- Rb₄BaCa₃Zr₂O₁₀ in C2: r²SCAN net magnetization 0.00 Bohr magnetons per atom